Calculations on Ga5P2As2Sb [R3m] (-0.5% biaxial strain in the (10-10) plane) with PET-OMAD-S (machine-learned potential) yield an average volume per atom of 22.5 A^3/atom.